Simulation summary

| Compound | Symmetry | Theory | ε$_{∞}$ (HSE06) |
|---|---|---|---|
| BeSO$_{4}$ | P-43n, #218 | HSE06, on the structure from r2SCAN+rVV10 | 2.04 |
| Rb$_{3}$TaO$_{4}$ | I-42m, #121 | HSE06, on the structure from r2SCAN | 2.48 |
| Rb2ZnI4 | P21/m | HSE06, on the structure from r2SCAN+rVV10 | 3.19 |
| KPt$_{7}$(CN)$_{15}$ | C2, #5 | HSE06, on the structure from r2SCAN | 3.21 |
| Ba(ClO$_{2}$)$_{2}$ | C2/m, #12 | HSE06, on the structure from r2SCAN | 2.81 |
| HgZnPO$_{4}$ | P-1, #2 | HSE06, on the structure from r2SCAN | 2.96 |